Computed values

1. Zr3GaO (Cmcm): r²SCAN unit cell dimension a 3.481 Å, unit-cell edge length b 11.18 Å, length of lattice vector c 8.707 Å